First-principles data

RuYO$_{3}$ (Pnma)
functional: DFT-r2SCAN
density: 6.91 g/cm³
energy above competing phases: 76 meV/atom
cohesive energy: 6.23 eV/atom